First-principles data

the first intermediate in the aqueous cleavage of the Sn-O bond of Sn(OH)3-OSn(OH)3 (a cluster model of SnO2) by NH2OH (by its O), 3 further explicit waters, etchant at 1 mol/L, a path on which the metal first binds the new group; at this point: with the bond whole and a new group other than water on the metal / B3LYP-D4/C-PCM / interatomic distance r(Sn-O) for the bond to the departing group 2.136 Å
third transition state of the Sn-O cleavage reaction in the aqueous etching of SnO₂ by HF (modeled with the Sn(OH)₃-OSn(OH)₃ cluster), no further explicit waters, etchant at 1 mol/L, a path on which the metal first binds the new group; at this point: Sn-O breaks / B3LYP-D4/C-PCM / interatomic distance r(Sn-O) for the bond to the departing group 3.290 Å / imaginary frequency magnitude 74 cm⁻¹
first intermediate in the aqueous cleavage of the Sn-O bond of Sn(OH)3-OGa(OH)2(H2O) (a cluster model of an oxide of In, Ga, Zn or Sn, such as IGZO or ITO) by H2O2 (keeping its O-O bond), 3 further explicit waters, etchant at 1 mol/L, a path on which the metal first binds the new group; at this point: with the bond whole and a new group other than water on the metal / B3LYP-D4/C-PCM / interatomic distance r(Sn-O) for the bond to the departing group 1.982 Å
second intermediate in the aqueous cleavage of the Sn-O bond of Sn(OH)3-OSi(OH)3 (a cluster model of a silicate of Sn) by HCl, 3 further explicit waters, etchant at 1 mol/L, its parts already together, a path on which the metal first binds the new group; at this point: with the bond whole and a new group other than water on the metal / B3LYP-D4/C-PCM / interatomic distance r(Sn-O) for the bond to the departing group 2.287 Å / new-bond length d(Sn–Cl) 2.420 Å / angle of the new bond relative to the bond to the leaving group 173 degrees
the transition state in the aqueous cleavage of the Sn-O bond of Sn(OH)3-OSn(OH)3 (a cluster model of SnO2) by acid hydrolysis with H3O⁺, 2 further explicit waters, etchant at 1 mol/L, hydrolysis; at this point: Sn-O breaks / B3LYP-D4/C-PCM / interatomic distance r(Sn-O) for the bond to the departing group 2.992 Å / imaginary frequency magnitude 94 cm⁻¹
gaseous Sn(OH)3⁻, singlet, anion of: trihydroxotin / ωB97X-D3(BJ) / distance between the central Sn atom and a coordinating O atom 2.066 Å / θ(O–Sn–O) 92 degrees
the intermediate in the aqueous cleavage of the Sn-O bond of Sn(OH)3-OSn(OH)3 (a cluster model of SnO2) by F⁻, 3 further explicit waters, etchant at 1 mol/L, a path on which the metal first binds the new group; at this point: with the bond whole and a new group other than water on the metal / B3LYP-D4/C-PCM / interatomic distance r(Sn-O) for the bond to the departing group 2.431 Å / new-bond length d(Sn–F) 2.020 Å / angle of the new bond relative to the bond to the leaving group 179 degrees
the transition state in the aqueous cleavage of the Sn-O bond of Sn(OH)3-OSn(OH)3 (a cluster model of SnO2) by water, no further explicit waters, etchant at 1 mol/L, hydrolysis; at this point: Sn-O breaks / B3LYP-D4/C-PCM / interatomic distance r(Sn-O) for the bond to the departing group 3.110 Å / imaginary frequency magnitude 72 cm⁻¹
first transition state in the aqueous cleavage of the Sn-O bond of Sn(OH)3-OSn(OH)2CH3 (a cluster model of a tin-oxo resist) by F⁻, 3 further explicit waters, etchant at 1 mol/L, a path on which the metal first binds the new group; at this point: Sn-F forms and H transfer / B3LYP-D4/C-PCM / interatomic distance r(Sn-O) for the bond to the departing group 2.126 Å / imaginary frequency magnitude 57 cm⁻¹ / length of the forming Sn–F bond 3.151 Å / angle between the incoming and leaving groups at the reaction center 74 degrees
first transition state in the aqueous cleavage of the Sn-O bond of Sn(OH)3-OSi(OH)3 (a cluster model of a silicate of Sn) by HF with H3O⁺, 3 further explicit waters, etchant at 1 mol/L, its parts already together, a path on which the metal first binds the new group; at this point: Sn-F forms / B3LYP-D4/C-PCM / interatomic distance r(Sn-O) for the bond to the departing group 1.976 Å / imaginary frequency magnitude 133 cm⁻¹ / length of the forming Sn–F bond 2.670 Å / angle between the incoming and leaving groups at the reaction center 83 degrees
second transition state for Sn–O bond cleavage by aqueous F⁻ in the SnO₂ cluster model Sn(OH)₃-OSn(OH)₃, 6 further explicit waters, etchant at 1 mol/L, a path on which the metal first binds the new group; at this point: H transfer / B3LYP-D4/C-PCM / interatomic distance r(Sn-O) for the bond to the departing group 2.300 Å / imaginary frequency magnitude 679 cm⁻¹
second intermediate in the aqueous cleavage of the Sn-O bond of Sn(OH)3-OSn(OH)3 (a cluster model of SnO2) by oxalic acid, 3 further explicit waters, etchant at 1 mol/L, a path on which the metal first binds the new group; at this point: with the bond whole and a new group other than water on the metal / B3LYP-D4/C-PCM / interatomic distance r(Sn-O) for the bond to the departing group 2.092 Å
second transition state in the aqueous cleavage of the Sn-O bond of Sn(OH)3-OZn(OH)(H2O)2 (a cluster model of an oxide of In, Ga, Zn or Sn, such as IGZO or ITO) by HF2⁻, 3 further explicit waters, etchant at 1 mol/L, a path on which the metal first binds the new group; at this point: H transfer / B3LYP-D4/C-PCM / interatomic distance r(Sn-O) for the bond to the departing group 2.325 Å / imaginary frequency magnitude 502 cm⁻¹
second intermediate in the aqueous cleavage of the Sn-O bond of Sn(CH3)(OH)2-OSn(OH)2CH3 (a cluster model of a tin-oxo resist) by HF2⁻ with NH4⁺, 3 further explicit waters, etchant at 1 mol/L, its parts already together, a path on which the metal first binds the new group; at this point: with the bond whole and a new group other than water on the metal / B3LYP-D4/C-PCM / interatomic distance r(Sn-O) for the bond to the departing group 2.088 Å
the first transition state in the aqueous cleavage of the Sn-O bond of Sn(OH)3-OSi(OH)3 (a cluster model of a silicate of Sn) by F⁻, 3 further explicit waters, etchant at 1 mol/L, a path on which the metal first binds the new group; at this point: Sn-F forms / B3LYP-D4/C-PCM / interatomic distance r(Sn-O) for the bond to the departing group 1.987 Å / imaginary frequency magnitude 94 cm⁻¹ / length of the forming Sn–F bond 2.963 Å / angle between the incoming and leaving groups at the reaction center 78 degrees
third intermediate in the aqueous cleavage of the Sn-O bond of Sn(CH3)(OH)2-OSn(OH)2CH3 (a cluster model of a tin-oxo resist) by HF, 3 further explicit waters, etchant at 1 mol/L, a path on which the metal first binds the new group; at this point: with the bond whole and a new group other than water on the metal / B3LYP-D4/C-PCM / interatomic distance r(Sn-O) for the bond to the departing group 2.382 Å / new-bond length d(Sn–F) 2.038 Å / angle of the new bond relative to the bond to the leaving group 169 degrees
the first intermediate in the aqueous cleavage of the Sn-O bond of Sn(CH3)(OH)2-OSn(OH)2CH3 (a cluster model of a tin-oxo resist) by H3PO4, 3 further explicit waters, etchant at 1 mol/L, a path on which the metal first binds the new group; at this point: with the bond whole and a new group other than water on the metal / B3LYP-D4/C-PCM / interatomic distance r(Sn-O) for the bond to the departing group 2.004 Å
second transition state in the aqueous cleavage of the Sn-O bond of Sn(CH3)(OH)2-OSn(OH)2CH3 (a cluster model of a tin-oxo resist) by F⁻, 3 further explicit waters, etchant at 1 mol/L, a path on which the metal first binds the new group; at this point: Sn-O breaks / B3LYP-D4/C-PCM / interatomic distance r(Sn-O) for the bond to the departing group 3.134 Å / imaginary frequency magnitude 63 cm⁻¹
third TS in the Sn-O bond-breaking reaction between HF₂⁻(aq) and the SnO₂ model cluster Sn(OH)₃-OSn(OH)₃, 3 further explicit waters, etchant at 1 mol/L, a path on which the metal first binds the new group; at this point: Sn-O breaks / B3LYP-D4/C-PCM / interatomic distance r(Sn-O) for the bond to the departing group 3.095 Å / imaginary frequency magnitude 103 cm⁻¹
gaseous SnOCl⁻, singlet, anion of: chlorooxotin / ωB97X-D3(BJ) / Sn–O separation 1.851 Å / Sn–Cl separation 2.551 Å / ∠Cl–Sn–O 105 degrees
aqueous species Sn(OH)₂F–OSn(OH)₃, before any attack on the bond shown by the dash / B3LYP-D4/C-PCM / interatomic distance r(Sn-O) for the bond to the departing group 1.966 Å
transition state in the aqueous cleavage of the Sn-O bond of Sn(OH)3-OSn(OH)3 (a cluster model of SnO2) by OH⁻, no further explicit waters, etchant at 1 mol/L, hydrolysis; at this point: Sn-O breaks / B3LYP-D4/C-PCM / interatomic distance r(Sn-O) for the bond to the departing group 3.217 Å / imaginary frequency magnitude 81 cm⁻¹
third transition state of the Sn-O cleavage reaction in the aqueous etching of SnO₂ by H₃PO₄ (modeled with the Sn(OH)₃-OSn(OH)₃ cluster), 3 further explicit waters, etchant at 1 mol/L, a path on which the metal first binds the new group; at this point: Sn-O breaks / B3LYP-D4/C-PCM / interatomic distance r(Sn-O) for the bond to the departing group 3.356 Å / imaginary frequency magnitude 76 cm⁻¹
first intermediate of Sn–O bond scission in Sn(OH)₃-OSn(OH)₃ (SnO₂ cluster model) by H₃PO₄ in water, 3 further explicit waters, etchant at 1 mol/L, a path on which the metal first binds the new group; at this point: with the bond whole and a new group other than water on the metal / B3LYP-D4/C-PCM / interatomic distance r(Sn-O) for the bond to the departing group 2.174 Å
second transition state in the aqueous cleavage of the Sn-O bond of Sn(CH3)(OH)2-OSn(OH)2CH3 (a cluster model of a tin-oxo resist) by Cl⁻, 3 further explicit waters, etchant at 1 mol/L, a path on which the metal first binds the new group; at this point: Sn-O breaks / B3LYP-D4/C-PCM / interatomic distance r(Sn-O) for the bond to the departing group 3.143 Å / imaginary frequency magnitude 60 cm⁻¹
first intermediate in the aqueous cleavage of the Sn-O bond of Sn(OH)3-OGa(OH)2(H2O) (a cluster model of an oxide of In, Ga, Zn or Sn, such as IGZO or ITO) by HCl, 3 further explicit waters, etchant at 1 mol/L, its parts already together, a path on which the metal first binds the new group; at this point: with the bond whole and a new group other than water on the metal / B3LYP-D4/C-PCM / interatomic distance r(Sn-O) for the bond to the departing group 2.015 Å / new-bond length d(Sn–Cl) 2.453 Å / angle of the new bond relative to the bond to the leaving group 91 degrees
gaseous SnOF2⁻, doublet, anion of: difluorooxotin / ωB97X-D3(BJ) / Sn–O separation 1.915 Å / distance between the central Sn atom and a coordinating F atom 1.994 Å / θ(F–Sn–F) 94 degrees / ∠F–Sn–O 110 degrees
intermediate in the aqueous cleavage of the Sn-O bond of Sn(OH)3-OSn(OH)3 (a cluster model of SnO2) by HF with H3O⁺, 3 further explicit waters, etchant at 1 mol/L, its parts already together, a path on which the metal first binds the new group; at this point: with the bond whole and a new group other than water on the metal / B3LYP-D4/C-PCM / interatomic distance r(Sn-O) for the bond to the departing group 2.094 Å / new-bond length d(Sn–F) 1.997 Å / angle of the new bond relative to the bond to the leaving group 89 degrees
the second intermediate in the aqueous cleavage of the Sn-O bond of Sn(OH)3-OGa(OH)2(H2O) (a cluster model of an oxide of In, Ga, Zn or Sn, such as IGZO or ITO) by HF with H3O⁺, 3 further explicit waters, etchant at 1 mol/L, its parts already together, a path on which the metal first binds the new group; at this point: with the bond whole and a new group other than water on the metal / B3LYP-D4/C-PCM / interatomic distance r(Sn-O) for the bond to the departing group 2.575 Å / new-bond length d(Sn–F) 1.988 Å / angle of the new bond relative to the bond to the leaving group 172 degrees
the second intermediate in the aqueous cleavage of the Sn-O bond of Sn(OH)3-OSi(OH)3 (a cluster model of a silicate of Sn) by HF2⁻, 3 further explicit waters, etchant at 1 mol/L, a path on which the metal first binds the new group; at this point: with the bond whole and a new group other than water on the metal / B3LYP-D4/C-PCM / interatomic distance r(Sn-O) for the bond to the departing group 2.029 Å
third transition state of the Sn-O cleavage reaction in the aqueous etching of SnO₂ by H₂SO₄ (modeled with the Sn(OH)₃-OSn(OH)₃ cluster), 3 further explicit waters, etchant at 1 mol/L, its parts already together, a path on which the metal first binds the new group; at this point: Sn-O breaks / B3LYP-D4/C-PCM / interatomic distance r(Sn-O) for the bond to the departing group 2.911 Å / imaginary frequency magnitude 94 cm⁻¹
the second transition state in the aqueous cleavage of the Sn-O bond of Sn(OH)3-OIn(OH)2(H2O) (a cluster model of an oxide of In, Ga, Zn or Sn, such as IGZO or ITO) by oxalic acid, 3 further explicit waters, etchant at 1 mol/L, a path on which the metal first binds the new group; at this point: Sn-O breaks / B3LYP-D4/C-PCM / interatomic distance r(Sn-O) for the bond to the departing group 3.117 Å / imaginary frequency magnitude 87 cm⁻¹